First-principles data

## Sr2SCl2 (space group P-3m1), on the lattice of Ca2SCl2
PBE0 results
calculated band gap: 5.20 eV

## Ba2Rh (space group P63mc)
DFT (LDA) results
calculated band gap: 0.00 eV

## NbVZrN₃ (space group P3m1), fixed ZrTiNbN₃ cell
DFT-r2SCAN results
calculated band gap: 0.00 eV

## zinc(II) selenide (space group P3m1)
PBEsol0 results
calculated band gap: 2.97 eV
measured: ZnSe (phase not stated): band gap = 2.7 eV (300 K, direct; zincblende and wurtzite not distinguished)

## Al₄Y₅La (space group P4/mmm)
HISS results
calculated band gap: 0.00 eV

## WMoSi4C6 (space group P3m1)
DFT-HSE06 results
calculated band gap: 0.00 eV

## ordered MgCl₁.₅Br₀.₅ (space group Pmm2)
TPSSh results
calculated band gap: 5.23 eV

## manganese(II) metasilicate (space group R3̄), biaxial ε_∥ = -0.8%, (0001) plane
OFR2 results
calculated band gap: 2.63 eV

## Pb2HgSn3Se6 (space group C2/m), -3% uniaxial strain along [010], other dimensions held
revTPSS results
remark: doubtful: the gap is so narrow that the bands may be crossed or inverted
calculated band gap: 0.04 eV

## cubic BZO (space group Pm3̄m)
DFT-HSE06 results
calculated band gap: 4.66 eV
measured: band gap = 5.3 eV (cubic perovskite)

## Ru₃Ir₅ (space group P4/mmm)
DFT-HSE06 results
calculated band gap: 0.00 eV

## caesium tellurate (space group I4/mmm), fixed Rb₂TeO₄ cell
DFT (LDA) results
calculated band gap: 1.29 eV

## B5N2P2As (space group I-4m2)
BLYP results
calculated band gap: 0.66 eV

## AlCuY (space group C2/m)
HSEsol results
calculated band gap: 0.00 eV

## SnZn₂Zr₂ (space group Cmmm)
DFT-HSE06 results
calculated band gap: 0.00 eV

## ordered Cd₀.₂₅Zn₀.₅Hg₀.₂₅Se₀.₂₅Te₀.₇₅ (space group Cm), under biaxial strain of +2% in the (001) plane, other dimensions fixed
DFT (LDA) results
calculated band gap: 0.00 eV

## MgZn3Se3Te (space group Amm2), +3% biaxial strain in the (001) plane, other dimensions held
DFT-HSE06 results
calculated band gap: 2.00 eV

## PdLiCsO₂ (space group C2/m)
HISS results
calculated band gap: 3.04 eV

## AlIr (space group P4/mmm)
HSE12s results
calculated band gap: 0.00 eV

## GaAgAu₅ (space group P4/mmm)
DFT-HSE06 results
calculated band gap: 0.00 eV

## AuCoSr₂O (space group P4/mmm)
DFT (LDA) results
calculated band gap: 0.00 eV

## MoS3 (space group Pbcn)
DFT (LDA) results
calculated band gap: 0.86 eV

## VTaGe₂Si₂ (space group Amm2)
PBEsol+DMFT results
calculated band gap: 0.00 eV

## ordered Hg₀.₂₅Zn₀.₇₅S₀.₇₅Te₀.₂₅ (space group R3m), uniaxial strain ε = -1.6% along [11̄00]
r2SCANh+SOC results
remark: doubtful
calculated band gap: 0.15 eV

## AlIn₂As₃ (space group P3m1), fixed In₂AlSb₃ cell
DFT-r2SCAN results
calculated band gap: 0.00 eV

## W2CSi (space group Pmc21)
DFT-HSE06 results
calculated band gap: 0.00 eV

## ScNa₂AsS₄ (space group P2/m)
AK13 results
calculated band gap: 2.28 eV

## ordered Mg₀.₂Hg₀.₄Zn₀.₄Te (space group R3m), fixed CdHg₂Zn₂Te₅ cell
r2SCAN+D3(BJ)-ATM results
calculated band gap: 0.62 eV

## Lu₂MgO₄ (space group Cmce)
mBJ results
calculated band gap: 5.87 eV

## MgZnTe2 (space group Pmc21)
GW (G0W0 from r2SCAN) results
calculated band gap: 2.98 eV

## ScCaS₂ (space group P4/mmm), fixed CaYS₂ cell
DFT-r2SCAN results
calculated band gap: 0.00 eV

## PdRbCsCl₄ (space group Pmmm)
DFT-HSE06 results
calculated band gap: 3.37 eV